[HSE06] wurtzite AlN in P63mc, Ge on Al's site next to O on N's site, charge +1, spin 1/2, about Cs symmetry, nucleus: Al with 1 O at 1.84 Å and 3 N at 1.86 to 1.89 Å, 3.3 Å from the atom with the most spin (remark: this charge is never the stable one; the isotropic part lacks core polarization): isotropic ²⁷Al hyperfine coupling a = -4.54 MHz, axial ²⁷Al hyperfine coupling b (A∥ = a + 2b) = 0.59 MHz